DFT results

ordered Hg0.5Cd0.5Te(1 1 2) surface (P-4m2), HgCdTe2-terminated, with HgCdTe2 beneath, from the bulk band edges by r2SCAN+rVV10 => ionization potential 5.23 eV
Cu2LaSi2 (I4/mmm), point defect V(La)[0], at the La-rich extreme by r2SCAN => defect formation energy 5.11 eV
tetragonal CuZr2(1 1 0) surface, CuZr2-terminated, with CuZr2 beneath by r2SCAN => outer atoms move out from slab middle (Cu) -0.17 Å, outer atoms move out from slab middle (Zr) -0.07 Å
wurtzite aluminum nitride, Ge(Al)-Zr(Al) associate by HSE06 => net spin moment (charge +2) 0 μB, net spin moment (charge 0) 0 μB, net spin moment (charge -1) 1 μB